Calculated properties

crystal	symmetry	system	functional	WF [eV]
Ba5AgZn4	P4/mmm	(101) surface, 11.8 Å film	DFT-PBEsol	2.78
Sc2VC2 (110)	#15	d_slab = 9.1 Å	OFR2	2.67